Task: estimate the ωB97M-V/SMD//B3LYP-D4 result for the reaction in water in which HF, acting with H₃PO₄, cleaves the Si–N bond of a Si(CH₃)₂(NH₂)-NHSiH₃ cluster used to model SiCN (1 M pre-complexed etchant, +3 explicit H2O, associative route) (remark: this method missed its lab check).
Answer: electronic energy of the entrance-channel complex relative to the separated-reactant asymptote -95.0 kJ mol⁻¹, electronic energy of the first transition state (Si–F bond formation with hydrogen transfer) with respect to the isolated reactants -67.2 kJ mol⁻¹, relative electronic energy of the first intermediate (adduct, separated reactants = 0) -99.7 kJ mol⁻¹, ΔE_elec of the H-transfer transition state TS2 vs. separated reactants -97.6 kJ mol⁻¹, relative electronic energy of the second intermediate (adduct, separated reactants set to zero) -131.1 kJ mol⁻¹ and product complex (PC) electronic energy relative to infinitely separated reactants -120.4 kJ mol⁻¹

Task: estimate the DFT (r2SCAN) result for a F interstitial in zirconium carbide (Fm3̄m) (alternative low-energy site, F kicks out a host C atom and occupies its site, coordinated by 6 Zr and 1 C, 0.21 Å from the nearest ideal C position, with host C displaced off-lattice).
Answer: F Bader charge -0.88 e and V_Bader(F) 10.8 Å³

Q: What does DFT (r2SCAN) give for B at a vacancy trap on the Al sublattice of ScAl (Pm3̄m) (boron with 8 Sc and 6 Al in its coordination shell)?
A: The shortest B-Sc interatomic distance is 2.74 Å, the shortest B-Al interatomic distance is 3.47 Å and the off-center displacement of B from the vacancy at the nearest ideal Al site is 0.00 Å.

Task: estimate the transition-state theory on RPBE with r2SCAN+rVV10's prefactor result for a single Ru adatom on Au(111) under 3% of biaxial compression (remark: not checked against measurements; only a scale, as the barrier is under 3 kT).
Answer: hopping rate per path in the easiest direction at 250 °C 1.8e+11 s⁻¹ and hopping rate per path in the easiest direction at 400 °C 3.3e+11 s⁻¹

Task: estimate the rev-vdW-DF2 result for AlH3(N(CH3)3) adsorbed on Ir(111) precovered with 2.5 Me-amd per nm² (1.61 nm² cell, Me-amd: N,N'-dimethylacetamidinate) (remark: this method missed its lab check on clean surfaces; it may split as it lands; the clean surface's cell may differ in width).
Answer: adsorption energy relative to that on the clean surface (positive = destabilized) 1.06 eV

Task: estimate the DFT (r2SCAN) result for a defect pair of a N-for-O substitution and a Ti-for-In substitution in bixbyite indium oxide (Ia3̄) (most stable geometry for each charge state) (remark: not checked against measurements).
Answer: relaxation volume (charge state +3, electron reservoir at the VBM) 3.7 Å³ and relaxation volume of the defect with charge +3, electron chemical potential at the CBM 19.9 Å³

Q: What does HISS give for a defect pair of Ge on a lattice site and a F interstitial in silicon (total magnetization (μB): 1 for q = 0, 0 for q = -1, metastable minimum for q = -1) (remark: one charge is never the lowest (negative U); it has rearranged away from the named sites; the pair isn't bound at some charges; one charge would lose its carrier to a band; such values missed their lab check)?
A: The relaxation energy in charge state 0, from the equilibrium geometry of charge state -1 is 0.19 eV, the Huang–Rhys S of the final charge state 0 after a vertical transition at the geometry of charge state -1 is 12, the effective phonon energy ħΩ in charge state 0, along the 0/-1 configuration coordinate is 16 meV, the relaxation energy in charge state -1, from the equilibrium geometry of charge state 0 is 0.11 eV, the Huang–Rhys S of the final charge state -1 after a vertical transition at the geometry of charge state 0 is 7.2 and the effective phonon energy ħΩ in charge state -1, along the 0/-1 configuration coordinate is 16 meV.

Q: What does hybrid DFT (HSE06) give for an Al vacancy near the Si₃N₄/Al₀.₂₅Ga₀.₇₅N interface, polar faces of Al₀.₂₅Ga₀.₇₅N (IF 1, metal-face (0001) Al₀.₂₅Ga₀.₇₅N against Si₃N₄, depth 5.8 Å in Al₀.₂₅Ga₀.₇₅N, NN: 4 N) (remark: one site in one model)?
A: The total spin magnetic moment (q = -1) is 2 μ_B, the smallest N-N interatomic distance across the vacant site (charge state -1) is 3.45 Å and the maximum Hirshfeld spin moment on a single atom (N), charge state -1 is 0.74 μ_B.

Task: estimate the DFT (r2SCAN) result for InAlP2 (P-4m2) with Ge on 6.25% of the In sites (6.8×10²⁰ cm⁻³) (ordered alloy, periodic array of neutral dopants, at the undoped r2SCAN lattice, no spin-orbit coupling) (remark: not checked against measurements).
Answer: shift of the valence band maximum on doping, referenced to the host atomic cores -0.028 eV, valence-band-edge spectral weight after doping 98 %, germanium character of the valence band edge 0.4 %, VBM spin splitting (minority − majority) 0.014 eV, shift of the conduction band minimum on doping, referenced to the host atomic cores -0.049 eV and band-unfolding weight of the CBM state 97 %

Q: What does DFT (r2SCAN) give for a Zn atom (bonded to 4 O; 3.58 Å from the defect) at an O vacancy holding one H (charge -1; as H on metal; the missing O was bonded to 2 In and 1 Zn; nearest metals In at 1.7 Å, Zn at 1.8 Å, In at 2.6 Å, Zn at 2.8 Å and In at 3.0 Å) in amorphous ternary oxide containing indium and zinc in a mole ratio of 1 to 5 (remark: not checked against measurements; a learned potential made the glass; it may ionize in a larger cell; metals trap two of the electrons, and in HSE06 such forms are almost never as stable as charge +1; without the cell's charged background, about 0.2 eV higher per unit of positive charge; with the core hole its sign may differ)?
A: The initial-state contribution to the Zn 1s binding energy shift from the average over Zn atoms in the defect-free film is -0.30 eV and the initial-state contribution to the Zn 1s binding energy shift, referenced to the same atom with no defect present is 0.09 eV.

Task: estimate the RPBE result for Sb at the Mo(001)/TiN(001) coincidence interface (one solute per 0.79 nm² of interface, lattice-matched at 8:9 surface cells with a 45° twist, mismatch strain of -0.7% and -0.7% taken up by TiN) (remark: the same calculation in r2SCAN missed its lab check; an idealized interface, with no sites tried inside the TiN).
Answer: Rice-Wang change in work of separation per solute atom, solute on the Mo fracture surface (negative if embrittling) -2.11 eV

Q: What does HSE06 (relaxed in HSE06) give for V_O containing one H in amorphous In_3Si_1Zn_2O_x (remark: a learned potential made the glass; not checked against measurements)?
A: The inter-site standard deviation of the lowest single-step barrier, metal-bound H to hydroxyl, charge +1 is 0.31 eV.

Q: What does HSE06 (relaxed in HSE06) give for interstitial hydrogen in amorphous indium tin oxide (In:Sn = 1:1) (averaged across sites) (remark: a learned potential made the glass; probably too shallow; leaves out levels buried in the valence band, so may be too shallow)?
A: The ε_occ(H) − E_CBM, q = -1 is -1.76 eV.

Task: estimate the LAK on r2SCAN geometries result for an O atom (bonded to 2 In and 1 Ga; 2.52 Å from the defect) at an O vacancy holding one H (charge -1; as H on metal; the missing O was bonded to 3 In and 1 Ga; nearest metals Ga at 1.9 Å, In at 2.4 Å, In at 2.6 Å, In at 2.7 Å and In at 3.1 Å) in amorphous ternary oxide containing indium and gallium in a mole ratio of 1 to 1 (remark: such values missed their lab check; a learned potential made the glass; it may ionize in a larger cell; metals trap two of the electrons, and in HSE06 such forms are almost never as stable as charge +1; includes a lasting rearrangement of the glass).
Answer: ¹⁷O quadrupolar coupling constant C_Q 3.95 MHz

Task: estimate the PBE0-D3(BJ)/SMD//B3LYP-D4 with 12 explicit outer waters result for the aqueous reaction of [Ta(C₄H₃O₆)(OH)₃]⁻ with H₂O to give [Ta(C₄H₃O₆)(OH)₄]²⁻ and H⁺ (ligand, in any protonation state: L-tartrate) (remark: the same calculation in ωB97M-V/SMD missed its lab check; the method's mean absolute error on like measurements is 2.2 log units).
Answer: pKa value at 25 °C 8.1

Q: What does DFT (r2SCAN) give for an O atom (bonded to 1 In and 2 Ga; 3.29 Å from the defect) at interstitial H (charge -1; as H on metal; nearest metals Ga at 1.7 Å, In at 2.2 Å, Ga at 2.8 Å, Zn at 2.9 Å and In at 3.0 Å) in amorphous multicomponent oxide with In, Ga and Zn cations in a mole ratio of 2:3:1 (remark: such values missed their lab check; a learned potential made the glass; usually not the lowest form at this charge; includes a lasting rearrangement of the glass)?
A: The ¹⁷O quadrupolar coupling constant C_Q is 4.79 MHz and the asymmetry η_Q of the quadrupole coupling tensor is 0.50.

Q: What does CCSD(T)//ωB97X-D3(BJ) give for the gas-phase dissociation SiF(NMe2)2 → Si(NMe2)2 + F (remark: not checked against measurements)?
A: The bond strength (BDE, 0 K) is 4.64 eV.

Task: estimate the LDA + Kubo-Greenwood on PBEsol geometries result for randomly located oxygen interstitial defects (O_i) in cobalt monosilicide (P2₁3) (concentration of 12.0 per 100 lattice sites, magnetic moments initialized parallel, no lattice vibrations, isotropic average) (remark: not checked against measurements; unreliable and perhaps mostly an artifact, as the method gives even the perfect crystal a sizable resistivity; the host has few or slow carriers, so it may be off severalfold; functionals differ widely on it; a cell changed shape, which a film might not allow; not fully relaxed).
Answer: residual resistivity ρ_↑ of the spin channel parallel to the initial magnetic moments 650 μΩ·cm and residual resistivity ρ_↓ of the spin channel antiparallel to the initial magnetic moments 670 μΩ·cm

Q: What does hybrid DFT (HSE06) give for substitutional N on an O site near the amorphous SiO₂/amorphous InGaZnO₄ interface (1.3 Å into the amorphous InGaZnO4 from interface 1, at a site bonded to 1 Ga + 2 In, Fermi level at the VBM of amorphous InGaZnO4, against N2 molecules and O2 molecules) (remark: one site in one model; includes a wider rearrangement of the stack; a lower state of another sort isn't counted; not converged with the cell's size; an unsure charge correction; not checked against measurements)?
A: The defect formation energy E_f for q = +5 is -5.16 eV.

Task: estimate the DFT-PBEsol result for the band of the skeletal bend at N bonded to two C and two Ru (mixed with the antisymmetric Ru-N stretch of N bonded to two C and two Ru; the lower in wavenumber of 2 such; one mode per cell) at the reacting site after the step SiMe3(NMe2) → SiMe3* + NMe2* on (2×2)-O/Ru(0001), 0.25 ML in hcp hollow sites (computational cell 1.0 nm² in area) (remark: such values missed their lab check in r2SCAN+rVV10; the product may have lower forms).
Answer: band position (harmonic approximation) 424 cm-1

Q: What does ωB97M-V//r2SCAN+rVV10 give for the reaction Pb* + 2 F* + SiCl4(g) → Pb vacancy + PbFCl(g) + SiFCl3(g) at a top Pb atom (originally bonded to 7 F) on β-PbF2(111) (1.35 nm² cell) (remark: r2SCAN+rVV10 missed its lab check on which materials etch; may include a rearrangement of the surface; the vacancy's form may be peculiar to r2SCAN+rVV10)?
A: The total reaction energy per atom removed is 1.97 eV.

Q: What does DFT (r2SCAN) give for a Zn atom (bonded to 4 O; 3.80 Å from the defect) at an O vacancy holding one H (charge -1; as H on metal; the missing O was bonded to 4 Zn; nearest metals Zn at 1.7 Å, Zn at 2.0 Å, Zn at 2.3 Å, Zn at 2.7 Å and Zn at 3.3 Å) in amorphous ternary oxide containing gallium and zinc in a mole ratio of 1 to 2 (remark: not checked against measurements; a learned potential made the glass; it may ionize in a larger cell; metals trap two of the electrons, and in HSE06 such forms are almost never as stable as charge +1; includes a lasting rearrangement of the glass; without the cell's charged background, about 0.2 eV higher per unit of positive charge; with the core hole its sign may differ)?
A: The initial-state contribution to the Zn 1s binding energy shift from the average over Zn atoms in the defect-free film is 0.19 eV and the initial-state contribution to the Zn 1s binding energy shift, referenced to the same atom with no defect present is -0.03 eV.

Q: What does r2SCAN+rVV10 give for a bilayer of GaSe-type GaInS2 (S-In-Ga-S from the bottom) on GaSe in AbbA CbbC stacking (sites lettered from the bottom, anions in capitals, strained to a common lattice) (remark: not checked against measurements)?
A: The energy of the top of the valence band measured from the vacuum level on the upper side, at 0.17 of the distance from Γ to K is -5.616 eV, the fraction of the VBM probability density in layer 1 from the bottom is 83 %, the fraction of the VBM probability density in layer 2 from the bottom is 17 %, the Γ-point CB edge position vs. top vacuum level is -4.074 eV, the share of the CBM partial charge density in layer 1 from the bottom is 6 % and the share of the CBM partial charge density in layer 2 from the bottom is 94 %.

Q: What does DFT (r2SCAN) give for an O atom (bonded to 2 In and 1 Zn; 3.59 Å from the defect) at an O vacancy holding one H (charge +1; as H on metal; the missing O was bonded to 1 In and 2 Zn; nearest metals Zn at 1.8 Å, In at 2.1 Å, Zn at 2.4 Å, Zn at 3.4 Å and Zn at 3.5 Å) in amorphous ternary oxide containing indium and zinc in a mole ratio of 1 to 1 (remark: such values missed their lab check; a learned potential made the glass; the structure isn't a minimum in HSE06)?
A: The ¹⁷O quadrupolar coupling constant C_Q is 3.74 MHz and the asymmetry η_Q of the quadrupole coupling tensor is 0.68.

Q: What does ωB97X-D3(BJ) give for the gas-phase reaction HfCpCl3 + Si(NH2)(OSiH3)3 → Hf(NHSi(OSiH3)3)CpCl2 + HCl (second reactant: a molecular model of an amino group on oxide; surface modeled: silicon oxynitride) (remark: another of the model's groups binds in the highest saddle, which may lie too low)?
A: The activation entropy ΔS‡ at 298 K and 1 bar for the singlet pathway from isolated reactants is -260.3 J/(mol K) and the zero-point energy correction to the activation enthalpy from separated reactants (singlet pathway) is 0.0 kJ mol⁻¹.

Q: What does DFT (r2SCAN) give for the recoil ejection of O from the surface of O/W(110) (2×1), θ = 0.5 ML, threefold-hollow adsorption (velocity given to the outermost O atom at 50° from the outward normal, random unshadowed azimuth, O-W bonds to the surface: 3, 1.13 nm² cell, T = 0 K) (remark: this method missed its lab check on differences between elements' cohesive energies)?
A: The ΔE for removal of neutral O to infinity (all atoms frozen) is 7.39 eV.

Task: estimate the r2SCAN+rVV10 result for one H2O molecule in glassy GeSe₂ (most favorable site in one cell, center to nearest glass atom 2.52 Å before insertion, shortest contact after insertion 1.98 Å for O–Ge, no thermal motion) (remark: a learned potential made the glass; bonds of the glass change).
Answer: net AIM charge on the molecule -0.03 e, max. bond length (molecule) 1.010 Å, maximum host-atom displacement 1.01 Å and distortion energy of the glass matrix 0.76 eV

Task: estimate the r2SCAN on r2SCAN+rVV10 geometries result for an antipolar Pbca HfO₂ (210) slab in vacuum (8 cation layers) (indexing cell 10.0 Å × 5.2 Å × 5.0 Å, H₂O uptake of 6 per 73 Å² per side) (remark: not checked against measurements; sensitive to the arrangement of H).
Answer: absolute vacuum-level difference between the two surfaces 0.00 eV

Q: What does r2SCAN on HSE06 geometries give for a defect pair of a Ca-for-Al substitution and a S-for-N substitution in aluminum nitride (charge +1, spin 1/2, about Cs symmetry, nucleus: Al with 4 N at 1.85 to 1.97 Å, 1.97 Å from the atom with the most spin) (remark: the isotropic part lacks core polarization)?
A: The isotropic ²⁷Al HFCC is -16.9 MHz and the axial part b of the aluminum-27 hyperfine interaction (A∥ = A_iso + 2b) is 0.56 MHz.

Task: estimate the RPBE//rev-vdW-DF2 result for the elementary step PtO(CH₂CHCH₂)* + * → Pt(CH₂CHCH₂)* + O* on Pt(111) (remark: this method puts whole depositions too far uphill).
Answer: reaction energy relative to isolated adsorbed species, without coadsorbate interactions -0.50 eV

Task: estimate the HSE06 on r2SCAN geometries result for an In atom (neighbours O at 2.07, 2.15, 2.18, 2.19, 2.22 and 2.24 Å; nearest metal Zn at 3.02 Å; 3.31 Å from the defect) at an O vacancy with one H 4.1 Å away (charge 0; as H on metal; the missing O was bonded to 1 In, 1 Ga and 1 Zn; the metals nearest to the vacant site are In at 2.2 Å, Zn at 2.3 Å, In at 2.5 Å, Zn at 2.5 Å and Zn at 3.2 Å) in a-InGaZnO₄ (cooling rate 3 K/ps) (remark: a learned potential made the glass; the structure isn't a minimum in HSE06; it may ionize in a larger cell; this form is never the stable one in HSE06).
Answer: s-projected atomic spin population (PAW sphere) 0.006 electrons, l = 1 projected spin population in the atom's PAW augmentation sphere 0.002 electrons and d-orbital spin population in the atom's PAW sphere 0.000 electrons

Task: estimate the r2SCAN+rVV10 result for HfO₂ (polar orthorhombic Pca2₁) doped with Y on 12.5% of the cation sublattice and charge-balanced by vacancies on 3.12% of O sites (uniform switching with polar-spacer interchange, (111) film, ε_biax = 0%, one quasirandom Hf₂₈Y₄O₆₂ cell) (remark: not checked against measurements).
Answer: activation barrier for ferroelectric switching 49.9 meV per formula unit, relative energy of the reversed state (initial state = 0, dopants not redistributed) 41.5 meV per formula unit, ½ΔP on switching, c-axis component 43.0 μC cm⁻² and out-of-plane spontaneous polarisation 25.0 μC cm⁻²